r2SCAN+rVV10 run on bare Ru(0001), surface Ru atom (bonded to H and 9 Ru; level with the adsorbate-free surface's top heavy atom; one of 4 alike) beside reacted SiH3(NMe2) (split into C2H6NSi (on Ru) and 3 × H (on Ru)), coverage 0.99 per nm² (remark: other products may be lower) finished: bond length Ru-H = 1.95 Å, shortest bond length Ru-Ru = 2.57 Å, longest bond length Ru-Ru = 2.72 Å
r2SCAN+rVV10 run on clean (110)-oriented RuAl surface, surface Ru atom (bonded to H, 6 Al and 4 Ru; 0.1 Å above the adsorbate-free surface's top heavy atom) beside reacted AlHMe2 (split into C2H6Al (on Ru) and H (on Ru)), coverage 1.00 per nm² (remark: other products may be lower) finished: bond length Ru-H = 1.82 Å, shortest bond length Ru-Al = 2.58 Å, longest bond length Ru-Al = 2.63 Å, shortest bond length Ru-Ru = 2.90 Å, longest bond length Ru-Ru = 3.04 Å